{"formula": "stishovite (silicon dioxide)", "case": "(001) facet, 9.4 Å film", "xc": "non-SCC DFTB (tight binding)", "surface energy σ [J m⁻²]": 2.36, "measured": "SiO2 (amorphous): mean surface energy 0.259 J/m² (296 K, surface enthalpy, dried precipitated silica gel, heat of solution calorimetry)"}
{"formula": "titania", "sg": "Pnma, #62", "case": "(010) facet, 5.5 Å film", "xc": "Buckingham (force field)", "surface energy σ [J m⁻²]": 0.71, "measured": "TiO2 (rutile, P42/mnm): mean surface energy 2.2 J/m² (anhydrous surface)"}
{"formula": "ordered Ga0.5Al0.5", "sg": "Cmmm, #65", "case": "(100) facet, 14.2 Å film", "xc": "DFT-PBEsol", "surface energy σ [J m⁻²]": 0.81}
{"formula": "ordered Ba0.75Sr0.25", "sg": "Fm-3m, #225", "case": "(110) facet, 13.7 Å film", "xc": "SevenNet-l3i5 (machine-learned potential)", "surface energy σ [J m⁻²]": 0.05}
{"formula": "TiWC2", "sg": "R-3m, #166", "case": "(10-10) facet, 3.5 Å film", "xc": "MACE-MPA-0 (machine-learned potential)", "surface energy σ [J m⁻²]": 2.62}
{"formula": "chalcopyrite MgSnAs2", "sg": "I-42d", "case": "(110) surface, 8.7 Å film", "xc": "PET-OMat-S (machine-learned potential)", "surface energy σ [J m⁻²]": 0.53}
{"formula": "RuY3", "sg": "Pnma, #62", "case": "(100) facet, 7.2 Å film", "xc": "CHGNet 0.3.0 (machine-learned potential)", "surface energy σ [J m⁻²]": 0.71}
{"formula": "ordered NiGe0.5Si0.5", "sg": "Pmc2_1, #26", "case": "(010) facet, 5.6 Å film", "xc": "DFT-PBE", "remark": "doubtful: it includes the strain energy of another functional's geometry", "surface energy σ [J m⁻²]": 2.06}